Crystal & Theory & Remark & Result \\
\hline
gas-phase dissociation TiMeF3 → TiMeF2 + F & ωB97M-V//ωB97X-D3(BJ) & not checked against measurements & bond dissociation energy at 0 K 5.90 eV \\
elementary step CH$_3$NC(CH$_3$)NCH$_2$* → CH$_3$NC(CH$_3$)NCH* + H* at the Al/Ni-terminated (110) surface of NiAl & harmonic transition-state theory on optB88-vdW//rev-vdW-DF2 & the same calculation in rev-vdW-DF2 missed its lab check on barriers & log10 of the forward rate constant in s⁻¹ (200 °C) 6.6; log10 of the forward rate constant in s⁻¹ (300 °C) 7.8; log10 of the forward rate constant in s⁻¹ (400 °C) 8.6; log10 of the backward rate constant in s⁻¹ (300 °C, per site at unit coverages) 9.4; log10 of the reaction probability per collision from the gas (300 °C) 0.0 \\